1. Pd3Te2 in Cmcm, No. 63, (110) surface plane, 7.4 Å thin film: HSE06 (remark: doubtful: it includes the strain energy of another functional's geometry) surface energy σ 0.6 J/m2
2. BaCoO3 in Cmcm, (100) surface, 8.5 Å film: CHGNet 0.3.0 (machine-learned potential) surface energy σ 0.4 J/m2
3. Ga2PBi in I-42d, No. 122, (110) surface plane, 8.3 Å thin film: HSE06 (remark: doubtful: it includes the strain energy of another functional's geometry) surface energy σ 0.5 J/m2
4. SrScCuSeTe2 in Cmcm, No. 63, (110) surface plane, 7.9 Å thin film: r2SCAN+D3(BJ)-ATM+SOC surface energy σ 0.6 J/m2